Q: What does GGA-PBE give for wurtzite GaAs (10-10) (3.5 Å thick film)?
A: The surface formation energy is 0.40 J m-2.
In the lab, GaAs (F-43m) shows a surface energy of 0.87 J/m² ((110) face, fracture energy, fracture experiments).